Computed values

With r²SCAN, we obtain for CaN12NaNi2Ti8 (C2/m, #12) (remark: the magnetic order is undecided) a net spin moment of 0.06 μB per atom.

With GGA-PBEsol, we obtain for Co8Sn (I4/mmm, #139) a net spin moment of 1.24 μB per atom.

With r²SCAN, we obtain for Rh2Sn6Ge (P63/mmc) a net spin moment of 0.00 μB per atom.

With r²SCAN, we obtain for CrRu (Pmma) a net spin moment of 0.00 μB per atom.

With r²SCAN, we obtain for CeGe2Ti (P2_1/m, #11) (remark: the magnetic order is undecided) a net spin moment of 0.00 μB per atom.

With r²SCAN, we obtain for CCuFe (C2/m, #12) (remark: the magnetic order is undecided) a net spin moment of 0.90 μB per atom.

With r²SCAN, we obtain for Ag2OF2 (I-4m2) a net spin moment of 0.00 μB per atom.

Calculations on As2SrTc (Imm2, #44) with r²SCAN (remark: the magnetic order is undecided) yield a net spin moment of 0.20 μB per atom.

With r²SCAN, we obtain for Y5B2 (P21/c) (remark: the magnetic order is undecided) a net spin moment of 0.00 μB per atom.

Calculations on Cs2MoO6Zr (Fm-3m, #225) with r²SCAN yield a net spin moment of 0.00 μB per atom.

With r²SCAN, we obtain for CaO5UZn (Pca2_1, #29) a net spin moment of 0.00 μB per atom.

With r²SCAN, we obtain for AlN3Sc2 (Pnma, #62) a net spin moment of 0.00 μB per atom.